NiTaSi in R-3m, (11-20) face, slab thickness = 3.9 Å
functional: MS-B86bl
remark: doubtful: it includes the strain energy of another functional's geometry
surface energy σ: 2.05 J m-2

LaNiBi in F-43m, (110) surface, 11.7 Å film
functional: DFT-PBEsol
surface energy σ: 1.04 J m-2

dicesium uranium hexabromide (Cs2UBr6) in Fm-3m, (111) face, slab thickness = 6.4 Å
functional: DFT-r2SCAN
remark: doubtful: it includes the strain energy of another functional's geometry
surface energy σ: 0.01 J m-2

ZnNi4Sc5 in P4/mmm, (110) face, slab thickness = 8.9 Å
functional: DFT-PBEsol
surface energy σ: 1.43 J m-2